Calculated properties

Ca4InGa5Si2 (Imm2) was studied in DFT-PBEsol, where its computed Eg equals 0.0 eV.